## a-In–Ga–Zn–O with cation ratio In:Ga:Zn = 2:1:3, In atom (neighbours O at 2.12, 2.17, 2.18 and 2.29 Å; H at 1.82 Å; nearest metal Zn at 2.99 Å; 1.82 Å from the defect) at an O vacancy holding two H (charge 0; as two H on metals; the missing O was bonded to 3 In and 1 Zn; nearest metals In at 2.0 Å, Zn at 2.3 Å, In at 2.5 Å, In at 2.5 Å and Zn at 2.6 Å)
r2SCAN meta-GGA results
remark: not checked against measurements; a learned potential made the glass; with the core hole its sign may differ
In 1s binding energy shift without final-state effects, relative to the In average in the defect-free film: 0.16 eV
initial-state ΔBE(In 1s) vs. the same atom without the defect: -0.13 eV

## trigonal C1 W2 (No. 162), C-site Ge, most stable of the symmetry-inequivalent sites
r2SCAN meta-GGA results
remark: not checked against measurements
solution energy of Ge relative to bulk Ge and diamond: 4.66 eV

## silicon vacancy (V_Si) in the vicinity of the Si(001)-Si$_{2}$N$_{2}$O interface, 9.0 Å into the Si from interface 2, at a site bonded to 4 Si
TASK results
remark: one site in one model; a nearby site is lower; a lower state of another sort isn't counted; the defect moves or rebonds away from this site; a broken-symmetry spin state; the same calculation in HSE06 missed its lab check
effective correlation energy U_eff at charge state 0: 0.53 eV

## hexagonal N1 Ta1 (No. 189), dissolved Ga, chemical potentials bounded by the elemental phases or spontaneous vacancy formation, competing compounds not considered
RPBE on r²SCAN geometries results
remark: the same calculation in r2SCAN missed its lab check; may not be converged with the cell's size; this route is in doubt
Q (V_Ta mechanism, equilibrium, Ta-rich, from the most stable site): 6.47 eV
N-rich equilibrium activation enthalpy of diffusion via V_Ta, with its most stable site as the zero of energy: 4.50 eV

## bare TiO$_{2}$ anatase (001), etch step COF2(g) → COF (on 1 O and 1 Ti) + F (on 1 Ti) (COF2 breaking its C-F bond), in-plane supercell area: 1.28 nm2
r²SCAN+rVV10 results
remark: not checked against measurements; a barrierless path may exist; a higher saddle may lie on the way; the path starts from an adduct; the saddle covers only a later part of the step; the saddle covers only part of the step; the surface is metastable, as it has a lower form
reverse activation barrier, E$_{a}$,rev: 1.01 eV

## the first transition state in the aqueous cleavage of the Si-Si bond of SiF3-SiH3 (a cluster model of silicon) by water (helped by NH3), 3 further explicit waters, etchant at 1 mol/L, associative path; at this point: Si-O forms and 2 H transfers
ωB97M-V/SMD//B3LYP-D4 results
Wiberg index of the scissile Si–Si bond to the leaving group: 0.93
IAO charge on the central Si atom: 1.65 e
IAO charge q(Si) of the leaving atom: 0.34 e
Si-O WBO (bond being formed): 0.22

## monoclinic HfO$_{2}$ (No. 14), Hf-site Ca complexed with O-site F, charge 0, spin 1/2, on the O site with 3 Hf at a mean 2.08 Å, about C1 symmetry, nucleus: Hf with 7 O at 2.02 to 2.34 Å, 2.04 Å from the atom with the most spin
PBEsol on HSE06 geometries results
remark: this charge is never the stable one; the isotropic part lacks core polarization
Hf-177 isotropic HFCC: -18.3 MHz
¹⁷⁷Hf anisotropic hyperfine parameter b (A∥ = a + 2b): -0.96 MHz

## B-for-W substitution in amorphous Ni$_{55}$W$_{45}$, site average
r2SCAN meta-GGA results
remark: not checked against measurements; a learned potential made the glass; only 1 site gave a value
E$_{sub}$ (vs. bulk B and bulk W): 0.92 eV

## CuCl (110), ligand transfer Cl* + HCOOH → HCOO* + HCl, which hands HCOO to a top Cu atom (originally bonded to 3 Cl), in-plane supercell area: 1.60 nm2
r²SCAN+rVV10 results
remark: the whole slab distorted, so it may not be the real surface
Bader charge of the reacting Cl atom at the transition state: -0.43 e
Bader charge of the reacting H atom at the transition state: 0.42 e
Bader charge of the reacting O atom at the transition state: -1.25 e

## *(CH$_{3}$)$_{3}$CNH$_{2}$ → *(CH$_{3}$)$_{3}$CNH + *H on CO*-precovered Mo(110), 10.7 CO* nm⁻², periodic surface cell of 1.12 square nanometres
optB88-vdW//rev-vdW-DF2 results
remark: the same calculation in rev-vdW-DF2 missed its lab check on clean surfaces' barriers; it binds differently on the clean surface
transition-state destabilisation relative to the clean surface, both energies referenced to the gas (positive = less stable): 1.67 eV

## a-In–Ga–Zn–O with cation ratio In:Ga:Zn = 2:3:1, O atom (bonded to 2 In and 2 Ga; 3.58 Å from the defect) at an O vacancy (charge +2; the missing O was bonded to 2 In and 2 Ga; nearest metals Ga at 2.1 Å, In at 2.3 Å, Ga at 2.4 Å, In at 2.7 Å and Ga at 3.3 Å)
r2SCAN meta-GGA results
remark: not checked against measurements; a learned potential made the glass; without the cell's charged background, about 0.2 eV higher per unit of positive charge; with the core hole its sign may differ
O 1s binding energy shift without final-state effects, relative to the O average in the defect-free film: 0.70 eV
initial-state ΔBE(O 1s) vs. the same atom without the defect: 0.24 eV

## amorphous Ga-Zn oxide (Ga:Zn = 5:1), Ga atom (bonded to 4 O; 3.78 Å from the defect) at interstitial H (charge -1; as H on metal; nearest metals Ga at 1.6 Å, Ga at 2.3 Å, Ga at 2.8 Å, Ga at 2.9 Å and Zn at 3.0 Å)
LAK on r²SCAN geometries results
remark: such values missed their lab check; a learned potential made the glass; usually not the lowest form at this charge
⁷¹Ga quadrupole coupling constant (C_Q): -17.4 MHz

## Ga diffusion along the Σ5 (310)[001] symmetric tilt grain boundary in fcc Cu
r2SCAN meta-GGA results
remark: this method missed its lab check
activation energy Q for diffusion parallel to [001], incl. any defect formation: 0.78 eV
activation energy Q for diffusion parallel to [1-30], incl. any defect formation: 1.03 eV
minimum activation energy over directions, referenced to bulk diffusion: -1.09 eV
difference between grain-boundary and bulk activation energies plus segregation energy (lowest-barrier direction): -1.28 eV

## Fe adatom on bare InP(110)
GGA-PBEsol results
remark: the same calculation in r2SCAN+rVV10 missed its lab check on barriers; the adatom is metastable, as it's lower once it enters or rearranges the surface; it may sink or react before it hops; it lies within the top layers, so is no ordinary adatom; assumes that the spin changes freely along the path; functionals disagree on its spin
lowest-barrier direction's hop activation energy: 0.577 eV
adatom migration barrier for hopping in the second most favorable direction: 1.587 eV

## interstitial H near the interface of amorphous HfO2 on monolayer WSe2, 5.3 Å into the amorphous HfO2 from interface 1, bonded to 1 O at charge +1, bonded to 3 Hf at charge -1
HSE06+D3(BJ) results
remark: one site in one model; one charge is only metastable; this method missed its lab check; includes rebonding
frozen-geometry 0 → -1 transition level above the valence-band top of monolayer WSe$_{2}$: 1.94 eV
relaxation energy after the vertical transition from charge 0 to -1: 2.19 eV
offset ΔQ of the potential energy minima in the configuration coordinate diagram, 0/-1: 14.5 amu^½ Å

## amorphous gallium zinc oxide (2:1 Ga:Zn) with one O replaced by N, site average
HSE06 hybrid DFT results
remark: a learned potential made the glass; not checked against measurements, and a related check on crystals missed
(+/-) level relative to the valence band maximum: 1.65 eV

## gaseous ZnHPh, name: hydrido(phenyl)zinc
CCSD(T)//ωB97X-D3(BJ) results
remark: not checked against measurements
VIE: 9.16 eV
adiabatic ionisation potential (AIP): 8.87 eV

## a-In–Ga–Zn–O with cation ratio In:Ga:Zn = 5:1:3, O atom (bonded to 3 In; to 3 In and 1 Zn without the defect; 1.77 Å from the defect) at an O vacancy (charge +2; the missing O was bonded to 3 In and 1 Zn; nearest metals Zn at 2.1 Å, In at 2.5 Å, In at 2.6 Å, In at 2.8 Å and Zn at 3.1 Å)
r2SCAN meta-GGA results
remark: not checked against measurements; a learned potential made the glass; includes a lasting rearrangement of the glass; without the cell's charged background, about 0.2 eV higher per unit of positive charge; with the core hole its sign may differ
O 1s binding energy shift without final-state effects, relative to the O average in the defect-free film: 0.35 eV
initial-state ΔBE(O 1s) vs. the same atom without the defect: 0.23 eV

## monoclinic Al7 Ga1 N8 (No. 8), Ga-site Li, ordered phase of the alloy
r2SCAN meta-GGA results
N$_{unpaired}$ (q = -1): 1
N$_{unpaired}$ (q = -2): 0.0

## dimerized Si(100)-(2×1) slab with one Si–NH$_{2}$ and one Si–H bond per dimer (all Si–NH$_{2}$ on the same side of the row), band of the bend of SiH bonded to three Si (6 modes per cell) at the reacting site after the step N-H* + HfCl4 → N-HfCl3* + HCl, slab model with a cell area of 1.2 nm²
r²SCAN+rVV10 results
remark: the product may have lower forms
minimum harmonic wavenumber among the band's modes: 596 cm^-1
max. harmonic freq. in the band: 653 cm^-1

## BN (F-43m), O on N's site next to interstitial H, charge +1, spin 1/2, about C3v symmetry, nucleus: N with 4 B at 1.54 to 1.57 Å, 4.54 Å from the atom with the most spin, mean of 3 alike
HSE06 hybrid DFT results
remark: this charge is never the stable one
¹⁴N principal hyperfine coupling constant (smallest in magnitude): 3.00 MHz
¹⁴N HFC principal value A$_{ii}$ (second largest in magnitude): 3.03 MHz
principal ¹⁴N hyperfine coupling constant of largest magnitude: 4.48 MHz
core contribution to A$_{iso}$(¹⁴N): -0.35 MHz

## an extra Ta atom in organosilicate glass (SiCOH) with CH2 as a quarter of its bridges, charge +1, mean over cells
PBEsol on r²SCAN geometries results
remark: not checked against measurements; the glass is a bond-switching model; a saddle is unconfirmed; a lower path may be missing
diffusion barrier for 10 Å of travel starting at the global-minimum site: 4.73 eV

## a-In–Ga–Zn–O with cation ratio In:Ga:Zn = 2:1:1, Zn atom (bonded to 4 O; to 5 O without the defect; 2.46 Å from the defect) at interstitial H (charge +1; as a hydroxyl; nearest metals Zn at 2.5 Å, In at 2.5 Å, Ga at 2.7 Å, In at 2.7 Å and In at 2.9 Å)
HSE06 on r²SCAN geometries results
remark: such values missed their lab check; a learned potential made the glass; includes a lasting rearrangement of the glass
electric quadrupole interaction constant C_Q(⁶⁷Zn): -11.9 MHz

## W(NtBu)2(NMe2)2 adsorbed on Ge(100)-(2×1), with one Cl on each dimer atom, adsorbed without dissociation, 0.39/nm²
HSE06-D3//r²SCAN+rVV10 results
remark: not checked against measurements; the gap nearly closes, so it's sensitive to the cell and method
adsorption energy, negative when adsorption is favourable: -0.65 eV